DFT results

compound	symmetry	theory	remark	result
Ca3Ti2O7	#62	DFT-r2SCAN	without LO-TO splitting	highest zone-center phonon frequency 809 cm-1
Y5Ru2Bi	#140	r²SCAN+rVV10	-	spin polarisation of the current, negative for the minority spin 0.00 %; root-mean-square Fermi velocity 2.60 10⁵ m/s; lowest plasma frequency of any direction 2.32 eV; resistivity times mean free path 23.1 10⁻¹⁶ Ω m²; resistivity times mean free path, along the best axis 17.6 10⁻¹⁶ Ω m²; resistivity times mean free path, along the worst axis 27.3 10⁻¹⁶ Ω m²